Computed values

cubic Laves phase Al₂Ca, single-crystalline, (001) top surface, I ∥ [110], specularity parameter p = 0 at all surfaces by r²SCAN + a Boltzmann size-effect model (remark: not checked against measurements; its bulk resistivity comes from a calculation that missed its lab check) => film resistivity ρ at t = 5 nm, T = 295 K 20.2 uOhm cm, film resistivity ρ at t = 10 nm, T = 295 K 15.6 uOhm cm, film resistivity ρ at t = 20 nm, T = 295 K 12.8 uOhm cm